ZnTe (F-43m), interstitial Co, in the growth that favours it most, with chemical potentials relative to the elements of 0 eV for Co / r2SCAN+rVV10 with HSE06 band edges (remark: a lower state may be missing; the defect may not keep this charge in a larger cell; not checked against measurements) / formation energy (charge -3, Fermi level at VBM): 10.21 eV
molybdenite (molybdenum disulfide) (P63/mmc, No. 194), niobium substituting for molybdenum (NbMo), best-case growth conditions for incorporation, μ_Nb = -3.17 eV and μ_Mo = -2.47 eV with the elemental standard states as zero / r2SCAN+rVV10 with HSE06 band edges + a hydrogenic model with r2SCAN's band mass (remark: not checked against measurements) / formation energy (charge 0, Fermi level at VBM): 0.16 eV
o-hafnium oxide (Pca21, No. 29), copper substituting for hafnium (CuHf), best-case growth conditions for incorporation, μ_Cu = -0.47 eV and μ_Hf = -9.15 eV with the elemental standard states as zero / r2SCAN with HSE06 band edges (remark: not checked against measurements) / formation energy (charge +4, Fermi level at VBM): 0.64 eV / formation energy (charge +3, Fermi level at VBM): 1.11 eV / formation energy (charge +2, Fermi level at VBM): 1.87 eV / formation energy (charge +1, Fermi level at VBM): 2.44 eV / formation energy (charge 0, Fermi level at VBM): 3.58 eV / formation energy (charge -1, Fermi level at VBM): 4.49 eV
2H-tungsten diselenide (P63/mmc, No. 194), oxygen in an interstitial position (O(i)), best-case growth conditions for incorporation, μ_O = -2.5 eV with the elemental standard state as zero / r2SCAN+rVV10 with HSE06 band edges (remark: a lower state may be missing; not checked against measurements) / formation energy (charge 0, Fermi level at VBM): 2.15 eV / formation energy ΔEf with the Fermi level at the center of the bandgap: 2.15 eV
HfZrO4 (Cmmm), interstitial As, with the pure elements as reservoirs / HSE06 (remark: a lower state may be missing; not checked against measurements) / formation energy (charge -1, Fermi level at VBM): 9.60 eV / formation energy (charge -3, Fermi level at VBM): 17.40 eV / formation energy (charge -4, Fermi level at VBM): 22.31 eV / formation energy (charge -5, Fermi level at VBM): 27.34 eV
α-calcium fluoride, carbon in an interstitial position (C(i)), best-case growth conditions for incorporation, μ_C = 0 eV with the elemental standard state as zero / r2SCAN with HSE06 band edges (remark: a lower state may be missing; an unsure finite-size correction; not checked against measurements) / formation energy (charge +3, Fermi level at VBM): -2.14 eV / formation energy (charge -3, Fermi level at VBM): 30.44 eV / formation energy (charge -4, Fermi level at VBM): 40.58 eV
tellurium-I, copper in an interstitial position (Cu(i)), best-case growth conditions for incorporation, μ_Cu = -0.14 eV with the elemental standard state as zero / r2SCAN+rVV10 with HSE06 band edges + a hydrogenic model with r2SCAN's band mass (remark: an unsure finite-size correction; a lower state may be missing; not checked against measurements) / formation energy (charge 0, Fermi level at VBM): 1.11 eV
ordered Sc0.125Al0.875N (Cm, No. 8), chlorine substituting for nitrogen (ClN), chemically ordered alloy, host site 2a with 4-fold Al coordination, d_avg = 1.94 Å, in the growth limit that most favors the defect, μ_Cl = -2.82 eV and μ_N = -3.05 eV vs. the elements / r2SCAN with HSE06 band edges (remark: the host itself is unstable; the chemical potentials are unsure; not converged with the cell's size; not checked against measurements) / formation energy (charge +2, Fermi level at VBM): -3.52 eV / formation energy (charge 0, Fermi level at VBM): 6.13 eV / formation energy (charge -3, Fermi level at VBM): 22.82 eV / formation energy ΔEf with the Fermi level at the center of the bandgap: 1.83 eV
sphalerite zinc selenide, carbon in an interstitial position (C(i)), best-case growth conditions for incorporation, μ_C = 0 eV with the elemental standard state as zero / r2SCAN with HSE06 band edges (remark: a lower state may be missing; the defect may not keep this charge in a larger cell; an unsure finite-size correction; not checked against measurements) / formation energy (charge +4, Fermi level at VBM): 4.67 eV
GeAsSe (Pnna), Si on Se's site, in the growth that favours it most, with chemical potentials relative to the elements of -0.51 eV for Si and -0.5 eV for Se / r2SCAN+rVV10 with HSE06 band edges (remark: not checked against measurements) / formation energy (charge +2, Fermi level at VBM): 1.37 eV / formation energy (charge +1, Fermi level at VBM): 2.08 eV / formation energy (charge 0, Fermi level at VBM): 2.40 eV / formation energy (charge -1, Fermi level at VBM): 3.99 eV / formation energy (charge -2, Fermi level at VBM): 5.67 eV / formation energy ΔEf with the Fermi level at the center of the bandgap: 2.40 eV
bixbyite indium oxide, fluorine substituting for oxygen (FO), best-case growth conditions for incorporation, μ_F = -3.83 eV and μ_O = -3.07 eV with the elemental standard states as zero / r2SCAN with HSE06 band edges (remark: not checked against measurements) / formation energy (charge +1, Fermi level at VBM): -2.89 eV / formation energy ΔEf with the Fermi level at the center of the bandgap: -1.58 eV
zinc-blende Ge0.5Si0.5, beryllium substituting for germanium (BeGe), best-case growth conditions for incorporation, μ_Be = 0 eV and μ_Ge = 0 eV with the elemental standard states as zero / r2SCAN with HSE06 band edges (remark: not checked against measurements) / formation energy (charge -2, Fermi level at VBM): 2.50 eV / formation energy ΔEf with the Fermi level at the center of the bandgap: 1.40 eV
3C-silicon carbide (F-43m, No. 216), chromium substituting for carbon (CrC), best-case growth conditions for incorporation, μ_Cr = -0.15 eV and μ_C = -0.27 eV with the elemental standard states as zero / r2SCAN with HSE06 band edges (remark: an unsure finite-size correction; not checked against measurements) / formation energy (charge +3, Fermi level at VBM): 3.43 eV
corundum-type gallium oxide, arsenic substituting for oxygen (AsO), atoms exchanged with reservoirs of the pure elements / HSE06 (remark: an unsure finite-size correction; not checked against measurements) / formation energy (charge +7, Fermi level at VBM): -5.77 eV
zinc-blende indium phosphide (F-43m, No. 216), cadmium substituting for indium (CdIn), best-case growth conditions for incorporation, μ_Cd = -0.04 eV and μ_In = -0.47 eV with the elemental standard states as zero / r2SCAN+rVV10 with HSE06 band edges (remark: not checked against measurements) / formation energy (charge -1, Fermi level at VBM): 1.12 eV / formation energy ΔEf with the Fermi level at the center of the bandgap: 0.42 eV
γ-indium monoselenide, tungsten in an interstitial position (W(i)), best-case growth conditions for incorporation, μ_W = 0 eV with the elemental standard state as zero / r2SCAN+rVV10 with HSE06 band edges (remark: a lower state may be missing; an unsure finite-size correction; not checked against measurements) / formation energy (charge +3, Fermi level at VBM): 3.02 eV